First-principles data

[r²SCAN+D4] Si2H5Cl2 (No. 1): heat of formation = -0.33 eV atom⁻¹
[r2SCAN] La2Al3I15 (lanthanum aluminum iodide) (No. 155): heat of formation = -1.17 eV atom⁻¹
[r2SCAN] palladium pyrophosphate (No. 162): heat of formation = -1.53 eV atom⁻¹
[r2SCAN] intermetallic Co3Pt (No. 139): heat of formation = -0.07 eV atom⁻¹
[r²SCAN+U] Mg4Co2TiO8 (magnesium cobalt titanium oxide) (No. 139): heat of formation = -2.60 eV atom⁻¹
[r2SCAN] Pt2SnSi2 (platinum tin silicide) (No. 194): heat of formation = -0.57 eV atom⁻¹
[r²SCAN+rVV10] antimony trioxide (No. 11): heat of formation = -1.38 eV atom⁻¹; vs measured: Sb4O6 (cubic, Fd-3m): formation enthalpy -1440.6 kJ/mol (298 K)
[r2SCAN] BaRe2Ir4P2 (barium rhenium iridium phosphide) (No. 123): heat of formation = -0.63 eV atom⁻¹